Simulation summary

compound & space group & functional & remark & energy of mixing from In2PO5 and Al2PO5 in the P-1 structure [meV/atom] \\
\hline
AlInPO$_5$ & P1, No. 1 & r2SCAN meta-GGA & - & -25.36 \\
AlIn$_3$P$_2$O$_{10}$ & P1, No. 1 & DFT (PBEsol) & doubtful: the cell and its end members may not have kept one structure & 25.43 \\